First-principles data

PBEsol run on CrNb2CN2 (Immm), -1.5% biaxial strain in the (010) plane finished: electronic density of states near the Fermi level (within about 0.4 eV) = 0.474 states/eV per atom, maximum zone-centre vibrational frequency of the computational cell = 760.6 cm-1, largest single-site spin moment (m_max) = 1.864 Bohr magnetons, mean in-plane stress σ_∥ (positive = tensile) = -10.75 GPa
BEEF-vdW run on In2Al2N3Sb (Cm) finished: V/N = 18 Å³ per atom